{"compound": "ordered CaHf0.5Zr0.5Sb0.5P1.5", "space_group": "Pm, No. 6", "system": "+1% biaxial strain in the (001) plane", "method": "HSE06 hybrid DFT", "average DOS within approximately ±0.2 eV of the Fermi level [states/eV per atom]": 0.100, "energy relative to the unstrained structure [meV per atom]": 2.024, "avg. in-plane stress (+ = tension) [GPa]": 1.391}
{"compound": "sodium ozonide", "space_group": "P2_1, No. 4", "method": "DFT-LDA", "average DOS within approximately ±0.2 eV of the Fermi level [states/eV per atom]": 1.134}
{"compound": "HfPbSe3Te", "space_group": "P3m1, No. 156", "system": "+0.8% biaxial strain in the (0001) plane", "method": "HSE06+D3(BJ)", "average DOS within approximately ±0.2 eV of the Fermi level [states/eV per atom]": 0.100, "energy relative to the unstrained structure [meV per atom]": 1.245, "avg. in-plane stress (+ = tension) [GPa]": 0.893}
{"compound": "NiCu2 intermetallic", "space_group": "P-3m1, No. 164", "method": "vdW-DF2", "average DOS within approximately ±0.2 eV of the Fermi level [states/eV per atom]": 0.648, "average band velocity magnitude at EF [10⁵ m/s]": 4.526}